Computed values

Q: What does hybrid DFT (HSE06) give for triclinic Pd2Ag5 [P-1, triclinic]?
A: The electronic DOS in a window of about ±0.4 eV centered on the Fermi energy is 0.218 states/eV per atom.